PBEsol run on SbScSe₂Te, freestanding sheet (remark: doubtful) finished: conduction band minimum below the vacuum level = 4.09 eV
HSEsol run on GaInS₂, freestanding sheet, +2% biaxial strain in its plane (remark: doubtful) finished: conduction band minimum below the vacuum level = 4.50 eV
WC run on MoSe₄W, freestanding sheet, +3% biaxial strain in its plane finished: conduction band minimum below the vacuum level = 4.12 eV
LDA run on CPH₆F, freestanding sheet (remark: doubtful) finished: conduction band minimum below the vacuum level = 2.52 eV
PBE run on SnBiSbTe4, sheet finished: conduction band minimum below the vacuum level = 4.24 eV
RPBE run on GeSb₂SeTe₃, freestanding sheet, +2.4% biaxial strain in its plane (remark: doubtful) finished: conduction band minimum below the vacuum level = 5.00 eV
PBE0@PBE run on MoSSe, sheet, +1% biaxial strain in its plane finished: conduction band minimum below the vacuum level = 3.58 eV
LAK run on Bi5SbS9, sheet, +3% biaxial strain in its plane finished: conduction band minimum below the vacuum level = 5.38 eV
rev-vdW-DF2 run on dibismuth tritelluride (Bi₂Te₃), freestanding sheet finished: conduction band minimum below the vacuum level = 4.58 eV
r2SCAN run on germanium(II) telluride (GeTe), freestanding sheet, -0.5% biaxial strain in its plane finished: conduction band minimum below the vacuum level = 3.31 eV
PBEsol run on Ge4S2SeTe, sheet (remark: doubtful) finished: conduction band minimum below the vacuum level = 3.40 eV
PBEsol run on chromium germanium tritelluride (CrGeTe₃), freestanding sheet, on the lattice of CrSiTe3 finished: conduction band minimum below the vacuum level = 4.68 eV
PBE run on SbScSeTe₂, freestanding sheet (remark: doubtful) finished: conduction band minimum below the vacuum level = 4.97 eV
PBE run on S₈Sn₃Zr, freestanding sheet finished: conduction band minimum below the vacuum level = 5.93 eV
PBE run on SSeZr, freestanding sheet finished: conduction band minimum below the vacuum level = 5.15 eV
MS2 run on BiSbSe₃, freestanding sheet (remark: doubtful) finished: conduction band minimum below the vacuum level = 4.88 eV